DFT results

crystal & symmetry & case & functional & strain-induced change in total energy [meV atom⁻¹] & tension-positive uniaxial stress [GPa] \\
\hline
HgP2 & Pna21 & +0.75% uniaxial strain along [001] & PBEsol & 0.257 & 0.490 \\